With DFT (PBEsol), we obtain for GaAl3O6 in R3 a formation energy per atom of -2.85 eV atom⁻¹. Calculations on Rh3Si2 in P-3m1 with DFT (PBE) (remark: doubtful: it includes the strain energy of another functional's geometry) yield a formation energy per atom of -0.75 eV atom⁻¹. With RPBE, we obtain for NiVHfSi2 in I-4m2 (remark: doubtful: it includes the strain energy of another functional's geometry) a formation energy per atom of -0.45 eV atom⁻¹. Calculations on a nanosheet of HfSSe in P3m1 (1 layer) with r²SCAN+rVV10 (remark: doubtful: it includes the strain energy of another functional's geometry) yield a formation energy per atom of -1.65 eV atom⁻¹. Calculations on Ca6AsNSb2 in Fm-3m with MACE-MPA-0 (machine-learned potential) yield a formation energy per atom of -1.02 eV atom⁻¹. Calculations on AlInGaScO6 in Cm with MACE-MPA-0 (machine-learned potential) yield a formation energy per atom of -2.64 eV atom⁻¹. Calculations on NiAs-type VP in P63/mmc with SevenNet-0 (machine-learned potential) yield a formation energy per atom of -0.83 eV atom⁻¹. When it is measured, the formation enthalpy is -255.2 kJ/mol, or -1.322 eV/atom (298 K, relative to red phosphorus). With PBEsol+D3(BJ), we obtain for zinc-blende boron monophosphide in F-43m a formation energy per atom of -0.45 eV atom⁻¹. Measurements on it find a formation enthalpy of -27.6 kcal/mol, or -0.598 eV/atom (cubic, 298 K).